Computed values

Q: What does DD-PBE0 on r2SCAN geometries give for an interstitial Hf impurity in hydrogenated silicon nitride dielectric (amorphous SiN:H, [H] = 20 at.%) (averaged over cells with only the lowest-energy site of each counted) (remark: not checked against measurements; the glass is a bond-switching model)?
A: The transition level above valence band (+4/+2) is 1.57 eV and the transition level above valence band (+2/0) is 2.52 eV.

Task: estimate the DFT-r2SCAN result for hafnium-site lanthanum in hafnium oxide (Pca2_1, No. 29) (total spin moment of 3 μB in the +2 charge state and 2 μB in the +1 charge state) (remark: the same atoms are lower as another defect; the spin is unsure; one charge would lose its carrier to a band; the host itself traps this carrier about as well; this method missed its lab check).
Answer: transition level above valence band (+2/+1) -0.21 eV and transition level below conduction band (+2/+1) 5.14 eV

Task: estimate the HISS result for aluminum-site strontium in wurtzite aluminum nitride (P6_3mc, No. 186) (total spin moment of 1 μB in the 0 charge state and 0 μB in the -1 charge state) (remark: this method missed its lab check).
Answer: transition level above valence band (0/-1) 1.75 eV and transition level below conduction band (0/-1) 4.87 eV

Q: What does DD-r2SCAN give for indium-site osmium in bixbyite indium oxide (In site with 6 O ligands, mean bond length 2.18 Å, net spin moment 2 μB when the charge is +3 and 3 μB when it is +2, metastable geometry at charge +3) (remark: the host itself traps this carrier about as well)?
A: The transition level above valence band (+3/+2) is 0.56 eV and the transition level below conduction band (+3/+2) is 2.96 eV.

Q: What does DD-r2SCAN give for Ca on La's site in rhombohedral LaAlO3 (R-3c) (net spin 2 μB at charge +1 and 1 μB at charge 0)?
A: The transition level above valence band (+1/0) is 0.54 eV and the transition level below conduction band (+1/0) is 5.71 eV.

Q: What does DFT-HSE06 give for lithium in an interstitial position in ScAl7N8 (Cm, No. 8) (atomically ordered alloy) (remark: a lower state may be missing; the host's gap may be too narrow; this method missed its lab check)?
A: The transition level above valence band (+1/0) is 5.12 eV and the transition level below conduction band (+1/0) is 0.23 eV.

Task: estimate the DD-RSH-CAM result for interstitial Li in 2H-MoTe2 (P63/mmc) (remark: a lower state may be missing; a less sure level; this method missed its lab check).
Answer: transition level above valence band (+1/0) 0.90 eV and transition level below conduction band (+1/0) 0.24 eV

Q: What does DFT-HSE06 give for interstitial Co in ZrO2 (Pca21) (remark: a lower state may be missing; less sure for a partly filled d or f shell; the host's gap may be too narrow; this method missed its lab check)?
A: The transition level above valence band (0/-2) is 4.97 eV and the transition level below conduction band (0/-2) is 0.56 eV.

Task: estimate the r2SCAN with HSE06 band edges result for platinum in an interstitial position in rutile magnesium fluoride (remark: a lower state may be missing; spin-orbit coupling matters here, and is left out; less sure for a partly filled d or f shell; the host's gap may be too narrow).
Answer: transition level above valence band (+1/0) 5.09 eV, transition level below conduction band (+1/0) 4.37 eV, transition level above valence band (0/-2) 7.40 eV and transition level below conduction band (0/-2) 2.07 eV

Task: estimate the DD-r2SCAN result for In on Zn's site next to a vacancy of O in wurtzite ZnO (P63mc) (net spin 1 μB at charge +2 and 0 μB at charge +1) (remark: one charge is never the lowest (negative U); the pair isn't bound at some charges).
Answer: transition level above valence band (+2/+1) 1.05 eV and transition level below conduction band (+2/+1) 2.30 eV

Task: estimate the r2SCAN+rVV10 with HSE06 band edges + a hydrogenic model with r2SCAN's band mass result for lithium in an interstitial position in α-bismuth selenide (remark: a lower state may be missing; spin-orbit coupling matters here, and is left out; this method missed its lab check).
Answer: transition level above valence band (+1/0) 0.81 eV and transition level below conduction band (+1/0) 0.00 eV

Q: What does DFT-r2SCAN give for oxygen-site carbon in hexagonal lanthanum oxide (total spin moment of 1 μB in the -1 charge state and 0 μB in the -2 charge state) (remark: this method missed its lab check)?
A: The transition level above valence band (-1/-2) is 2.95 eV and the transition level below conduction band (-1/-2) is 1.28 eV.

Q: What does DFT-r2SCAN give for amorphous indium gallium zinc oxide (In:Ga:Zn = 2:1:2 in atomic ratio) with interstitial oxygen (where the defect of charge 0 is a peroxide species, first O coordinated to Ga at 1.88 Å and In at 2.24 Å, second to In at 2.19 and 2.24 Å) (remark: a learned potential made the glass; not checked against measurements, and a related check on crystals missed; one site in one model; includes a lasting rearrangement of the glass)?
A: The transition level above valence band (0/-2) is 0.45 eV.

Q: What does DFT-r2SCAN give for a pair made of silicon-site titanium and carbon-site chlorine in 4H-silicon carbide (P6_3mc, No. 186) (most stable geometry for each charge state) (remark: not checked against measurements)?
A: The transition level above valence band (+3/+2) is 1.36 eV, the pressure coefficient of the transition level's height above the valence band (+3/+2) is 4 meV/GPa and the pressure coefficient of the transition level's depth below the conduction band (+3/+2) is -1 meV/GPa.

Q: What does DFT-HSE06 give for a pair made of a substitutional platinum atom and a substitutional germanium atom in diamond cubic silicon (Fd-3m, No. 227) (total spin moment of 0 μB in the 0 charge state and 1 μB in the -1 charge state) (remark: the spin is unsure; the pair isn't bound at some charges)?
A: The transition level above valence band (0/-1) is 0.93 eV and the transition level below conduction band (0/-1) is 0.21 eV.

Q: What does DD-r2SCAN give for a pair made of magnesium-site titanium and oxygen-site fluorine in rocksalt magnesium oxide (most stable geometry for each charge state) (remark: the pair may not be bound; not checked against measurements)?
A: The transition level above valence band (+2/+1) is 5.19 eV, the pressure coefficient of the transition level's height above the valence band (+2/+1) is -2 meV/GPa and the pressure coefficient of the transition level's depth below the conduction band (+2/+1) is 67 meV/GPa.

Q: What does DFT-HSE06 give for a pair made of boron-site silicon and nitrogen-site sulfur in cubic boron nitride (most stable geometry for each charge state) (remark: the pair may not be bound; not checked against measurements)?
A: The transition level above valence band (+2/+1) is 4.27 eV, the pressure coefficient of the transition level's height above the valence band (+2/+1) is 1 meV/GPa and the pressure coefficient of the transition level's depth below the conduction band (+2/+1) is 2 meV/GPa.

Q: What does DFT-HSE06 give for interstitial Zn in Al4Sb3As (P-43m) (an ordered alloy) (remark: a lower state may be missing; spin-orbit coupling matters here, and is left out; this method missed its lab check)?
A: The transition level above valence band (+1/0) is 0.74 eV and the transition level below conduction band (+1/0) is 0.69 eV.

Q: What does r2SCAN with HSE06 band edges + a hydrogenic model with r2SCAN's band mass give for interstitial Ag in α-quartz GeO2 (P3121) (remark: a lower state may be missing; less sure for a partly filled d or f shell; the host's gap may be too narrow)?
A: The transition level above valence band (+1/0) is 5.33 eV and the transition level below conduction band (+1/0) is 0.16 eV.

Task: estimate the DFT-HSE06 result for aluminum-site vanadium in α-alumina (R-3c, No. 167) (total spin moment of 2 μB in the 0 charge state and 3 μB in the -1 charge state).
Answer: transition level above valence band (0/-1) 5.09 eV and transition level below conduction band (0/-1) 3.03 eV

Q: What does G₀W₀@r2SCAN + r2SCAN+rVV10 relaxation energies give for magnesium-site phosphorus in MgZnSe2 (P-4m2, No. 115) (atomically ordered alloy) (remark: a charge may not be stable; the host's gap may be too narrow; not converged with the cell's size; not checked against measurements)?
A: The transition level above valence band (+2/+1) is 0.96 eV.

Task: estimate the DD-RSH-CAM result for Re on In's site in InAl3As4 (P-43m) (an ordered alloy) (remark: spin-orbit coupling matters here, and is left out; less sure for a partly filled d or f shell; a charge may not be stable).
Answer: transition level above valence band (+2/+1) 0.25 eV and transition level below conduction band (+2/+1) 2.01 eV

Q: What does G₀W₀@r2SCAN + r2SCAN relaxation energies give for gallium-site potassium in Ga3AlP4 (P-43m, No. 215) (atomically ordered alloy) (remark: not converged with the cell's size; not checked against measurements)?
A: The transition level above valence band (-1/-2) is 1.38 eV.

Task: estimate the G₀W₀@r2SCAN + r2SCAN+rVV10 relaxation energies result for Bi on Se's site in cristobalite-like GeSe2 (I-42d) (remark: spin-orbit coupling matters here, and is left out; not converged with the cell's size; not checked against measurements).
Answer: transition level above valence band (+1/0) 1.19 eV and transition level above valence band (0/-1) 1.82 eV

Q: What does G₀W₀@r2SCAN + r2SCAN+rVV10 relaxation energies give for titanium in an interstitial position in Ge4Se3S (P-1, No. 2) (atomically ordered alloy) (remark: a lower state may be missing; less sure for a partly filled d or f shell; a charge may not be stable; not converged with the cell's size; not checked against measurements)?
A: The transition level above valence band (+4/+3) is 0.18 eV.

Task: estimate the HISS result for Y on Sn's site in rutile SnO2 (P42/mnm) (net spin 1 μB at charge 0 and 0 μB at charge -1) (remark: this method missed its lab check).
Answer: transition level above valence band (0/-1) 1.18 eV and transition level below conduction band (0/-1) 2.87 eV

Q: What does DD-r2SCAN give for a pair made of zirconium-site yttrium and hafnium-site tungsten in HZO (Pc, No. 7) (ordered alloy, lowest-energy configuration for each charge state) (remark: not checked against measurements)?
A: The transition level above valence band (0/-1) is 3.99 eV, the pressure coefficient of the transition level's height above the valence band (0/-1) is 13 meV/GPa and the pressure coefficient of the transition level's depth below the conduction band (0/-1) is 0 meV/GPa.

Task: estimate the DFT-HSE06 result for tungsten in an interstitial position in InAlP2 (P-4m2, No. 115) (remark: a lower state may be missing; spin-orbit coupling matters here, and is left out; less sure for a partly filled d or f shell; a charge may not be stable; this method missed its lab check).
Answer: transition level above valence band (+3/+2) 0.19 eV and transition level below conduction band (+3/+2) 2.08 eV

Q: What does r2SCAN+rVV10 + SOC give for Mg adatom on a freestanding 2H-MoSe2 monolayer (remark: such values missed their lab check)?
A: The transition level above valence band (+2/+1) is -0.70 eV, the transition level below conduction band (+2/+1) is 2.16 eV, the transition level relative to the vacuum level (+2/+1) is -6.18 eV, the transition level above valence band (+1/0) is 0.80 eV, the transition level below conduction band (+1/0) is 0.66 eV and the transition level relative to the vacuum level (+1/0) is -4.68 eV.

Task: estimate the DFT-r2SCAN result for a pair made of a zinc vacancy defect and tellurium-site phosphorus in sphalerite zinc telluride (most stable geometry for each charge state) (remark: the pair may not be bound; not checked against measurements).
Answer: transition level above valence band (-2/-3) 1.36 eV, pressure coefficient of the transition level's height above the valence band (-2/-3) -25 meV/GPa and pressure coefficient of the transition level's depth below the conduction band (-2/-3) 126 meV/GPa

Task: estimate the DFT-r2SCAN result for B on Si's site next to C on N's site in beta-Si3N4 (P63/m) (on the N site with 3 Si neighbours at a mean 1.74 Å, net spin 1 μB at charge -1 and 0 μB at charge -2, in a metastable form at charge -1) (remark: the pair isn't bound at some charges; this method missed its lab check).
Answer: transition level above valence band (-1/-2) 2.51 eV and transition level below conduction band (-1/-2) 2.48 eV

Q: What does DFT-HSE06 give for gallium-site cerium in GaAl7N8 (Cm, No. 8) (atomically ordered alloy) (remark: less sure for a partly filled d or f shell; the host's gap may be too narrow; not checked against measurements)?
A: The transition level above valence band (+1/0) is 2.52 eV and the transition level below conduction band (+1/0) is 2.71 eV.